Calculated properties

| Formula | Space group | Functional | Result |
|---|---|---|---|
| orthorhombic Ba₂AuS | Pmmn | r2SCAN+rVV10 | orbital-resolved DOS at EF for Ba 5d (eV⁻¹ per Ba atom) 0.64; orbital-resolved DOS at EF for Au 5d (eV⁻¹ per Au atom) 0.023; orbital-resolved DOS at EF for S 3p (eV⁻¹ per S atom) 0.083 |
| orthorhombic RbHgTe | Imm2 | r2SCAN+rVV10 | orbital-resolved DOS at EF for Hg 5d (eV⁻¹ per Hg atom) 0.001; orbital-resolved DOS at EF for Te 5s (eV⁻¹ per Te atom) 0.001; orbital-resolved DOS at EF for Te 5p (eV⁻¹ per Te atom) 0.034 |